Q: What does PBEsol give for P at the S position (site 1 of 3) in Cd2SSe in P1, No. 1 (1 out of 6)?
A: The ΔE_sub is 2.20 eV.